DFT results

According to HSE06 on r2SCAN geometries, an O atom (bonded to 3 In; 2.95 Å from the defect) at an O vacancy with one H 3.3 Å away (charge -1; as H on metal; the missing O was bonded to 3 In and 1 Zn; the metals nearest to the vacant site are In at 1.8 Å, In at 1.9 Å, In at 2.0 Å, In at 3.4 Å and In at 3.5 Å) in a-In-Zn-O (cation ratio In:Zn = 2:1) (remark: such values missed their lab check; a learned potential made the glass; metals trap two of the electrons, and in HSE06 such forms are almost never as stable as charge +1) has a quadrupole coupling C_Q of ¹⁷O of 5.81 MHz. At the r2SCAN with semicore states level, an O atom (bonded to 2 In and 1 Ga at 1.88 to 2.10 Å) in amorphous In-Ga-Zn oxide (In:Ga:Zn = 3:2:1) (defect-free, quenched sample 8) (remark: such values missed their lab check; a learned potential made the glass) shows a quadrupole coupling C_Q of ¹⁷O of 3.77 MHz.